Formula & Case & Method & Remark & Rice-Wang change in work of separation per solute atom, solute on the Ir fracture surface (negative if embrittling) [eV] & W_sep(segregated) − W_sep(clean), solute on the Ir free surface [J/m²] \\
\hline
Zr at the coincidence interface of Ir(111) with β-Si3N4(0001) & one solute atom per 1.60 nm², matched at 25:3 surface cells, rotated by 30°, Si3N4 strained by 3.2% and 3.2% & r2SCAN & this method missed its lab check; an idealized interface, with no sites tried inside the Si3N4; the fracture surfaces are metastable & 1.24 & 0.12 \\